Calculations on rhombohedral Ga3Hf2Ni (R-3m) with WC yield an electronic DOS in a window of about ±0.4 eV centered on the Fermi energy of 0.735 states/eV per atom.